Calculated properties

We ran DFT-r2SCAN on tetragonal SnNiFe$_2$ (space group #123) (at the lattice parameters of Ir$_2$NiSn) (remark: without LO-TO splitting) and found that its maximum zone-center phonon frequency (no LO-TO splitting) is 248 cm-1.
When trigonal Ga$_2$Mg$_2$S$_2$Se$_3$ (space group #164) is calculated with r²SCAN+rVV10, the formation energy per atom is -1.16 eV per atom.
When CuCNS (space group P63mc) (+1.12% shear strain between [0001] and [11-20]) is calculated with DFT-r2SCAN, the conduction-band effective mass is 0.76 m_e.
When Nb5WC3N3 (space group P3m1) is calculated with PET-OMAD-S (machine-learned potential), the formation energy per atom is -0.77 eV per atom.
We ran SevenNet-0 (machine-learned potential) on FeCoPd4Ni5 (space group Cm) (-3% biaxial strain in the (001) plane) and found that its cell volume per atom is 12.4 Å^3/atom.
When Au6In5 (space group C2/m) (-1.5% uniaxial strain along [100]) is calculated with DFT-r2SCAN, the cell volume per atom is 21.1 Å^3/atom.
When Hf2PtNi3Al2 (space group P3m1) is calculated with LAK, the density of states N(E) averaged over approximately E$_F$ ± 0.2 eV is 0.524 states/eV per atom.
When tetragonal Hf$_4$Ba$_5$O$_{13}$ (space group #139) is calculated with DFT-PBEsol, the cell volume per atom is 14.9 Å^3/atom.